SrPdSn₃ [I4mm, No. 107], aluminum dissolved at low concentration
functional: r²SCAN
remark: it replaces Sn; with a chemical potential of -0.09 eV for the replaced atom
solution energy relative to the elemental solute: -0.09 eV

antiperovskite Mn₃CuN, cobalt dissolved at low concentration
functional: r²SCAN
remark: it replaces Cu; with a chemical potential of 0.0 eV for the replaced atom
solution energy relative to the elemental solute: 0.22 eV

TiTaN2 [P4/mmm], dilute Si solute
functional: r²SCAN
remark: it replaces Ta; with a chemical potential of -1.56 eV for the replaced atom
solution energy relative to the elemental solute: 0.44 eV

hexagonal Ni₂P, aluminum dissolved at low concentration
functional: r²SCAN
remark: it replaces P; with a chemical potential of -0.6 eV for the replaced atom
solution energy relative to the elemental solute: -0.62 eV

D024 TiPd₃, vanadium dissolved at low concentration
functional: r²SCAN
remark: it replaces Ti; with a chemical potential of -2.16 eV for the replaced atom
solution energy relative to the elemental solute: -0.75 eV

hexagonal Mn₃Sn [P6₃/mmc, No. 194], copper dissolved at low concentration
functional: r²SCAN
remark: it replaces Mn; with a chemical potential of 0.0 eV for the replaced atom
solution energy relative to the elemental solute: 0.12 eV

chi-WCo₃, copper dissolved at low concentration
functional: r²SCAN
remark: it replaces Co; with a chemical potential of 0.0 eV for the replaced atom
solution energy relative to the elemental solute: 0.40 eV

hexagonal TaSi₂, cobalt dissolved at low concentration
functional: r²SCAN
remark: it replaces Si; with a chemical potential of -0.22 eV for the replaced atom
solution energy relative to the elemental solute: 0.86 eV